crystal; symmetry; system; expt.; theory; remark; result
(110)-oriented half-Heusler LuAuSn surface; -; 4.6 Å thin film; -; r2SCAN+D3(BJ); -; ionization potential (IP) 3.89 eV
NaLiNb2O6; R3; -; -; DFT (PBEsol); -; V/N 11.4 Å3/atom
(001)-oriented MnP-type nickel monosilicide surface; Pnma; 5.5 Å thin film; NiSi (Pnma): work function = 4.82 eV; DFT (PBEsol); -; WF 4.34 eV
carbon; R-3m; sheet, 1 monolayer; C (graphene): work function = 4.5 eV (monolayer, neutral graphene); r2SCAN meta-GGA; -; WF 4.30 eV
InP; -; (110) film, about 10 Å thick, with Ga for the outermost In; -; PW91; -; WF 5.04 eV
Na2Li2Ta3NbO12; R3; -; -; DFT-LDA; -; "C33 249.2 GPa; C44 77.35 GPa; largest normal-mode wavenumber at the simulation cell's Brillouin-zone center 933.6 1/cm; ν (Hill average) 0.240; polycrystalline longitudinal sound velocity 5.920 km s⁻¹; vt (polycrystal) 3.464 km s⁻¹"
VNbC2; R-3m; -; -; DFT (PBE); -; "a-axis length 3.075 Å; lattice constant c 14.89 Å"
(100)-oriented FeCoB2 surface; Pmn2_1; 9.0 Å thin film; -; DFT (PBEsol); -; "average DOS within approximately ±0.2 eV of the Fermi level 0.593 states/eV per atom; near-EF spin polarization -55.46 %; highest spin magnetic moment among all atomic sites 1.936 μ_B"
ScIn2GaO6; R3; -; -; r2SCAN meta-GGA; -; ΔEf -2.38 eV atom⁻¹
TiSi3O8; Cmmm; neutral Ti_{Si} defect (site 2 of 2), 24-atom simulation cell, with respect to the elemental phases; -; MACE-MPA-0+D3(BJ) (machine-learned potential); -; energy of formation -0.42 eV
TiWAgCu2; I4mm; (110) surface, 5.7 Å film; -; PET-OMat-S (machine-learned potential); -; specific surface energy 1.76 J/m²
schiavinatoite (BNbO4); -; -; -; DFT (PBEsol); doubtful; electron effective mass m* 3.53 m_0